With r2SCAN, we obtain for a film of CaGe₂ on c-BN(110) an interface energy of 2.92 J/m².
With r2SCAN, we obtain for ZrGa on CdZnTe2(110) an interface energy of 0.28 J/m².